At the HSE06 hybrid DFT level, LiRhZrO4 (#74) shows a computed Eg^dir of 3.03 eV and a computed band gap including spin-orbit coupling of 3.04 eV.
At the r2SCAN meta-GGA level, Zr5BiP2 (#140) shows an orbital-resolved DOS at EF for Zr 4d (eV⁻¹ per Zr atom) of 0.64, an orbital-resolved DOS at EF for Bi 6s (eV⁻¹ per Bi atom) of 0.009, an orbital-resolved DOS at EF for Bi 6p (eV⁻¹ per Bi atom) of 0.059 and an orbital-resolved DOS at EF for P 3p (eV⁻¹ per P atom) of 0.11.